Simulation summary

Compound; Symmetry; System; Functional; Remark; E_surf [J m⁻²]
(010) CdZn4S3Te2 surface; No. 44; 8.1 Å film; DFT-r2SCAN; -; 0.36
(100) Hf2Co2Au surface; No. 127; 10.4 Å film; DFT-HSE06; doubtful: it includes the strain energy of another functional's geometry; 2.15
(010) RbKSe5 surface; No. 8; 16.8 Å film; HISS; doubtful: it includes the strain energy of another functional's geometry; 0.16
Co2AgAl; P-6m2; (11-20) surface, 4.0 Å film; PET-OMat-S (machine-learned potential); -; 1.45
(100) BaNi2SnSb surface; No. 129; 9.0 Å film; DFT-r2SCAN; -; 0.79
(100) TiTaCu surface; No. 129; 9.5 Å film; WC; doubtful: it includes the strain energy of another functional's geometry; 2.40
(101) Hf4TiZn5 surface; No. 123; 12.6 Å film; HISS; -; 2.14
Cd2ZnTe3; C2; (100) surface, 6.7 Å film; DFT-PBEsol; -; 0.31
La2NiAu2; C2/m; (010) surface, 8.0 Å film; r²SCAN+rVV10; -; 1.31
(110) Si2C surface; No. 10; 7.7 Å film; DFT-PBEsol; -; 1.59
(100) K2SnBr4 surface; No. 12; 12.4 Å film; mBEEF; doubtful: it includes the strain energy of another functional's geometry; 0.10
(001) Rh5NiIn6 surface; No. 10; 13.7 Å film; r²SCAN+rVV10; -; 1.43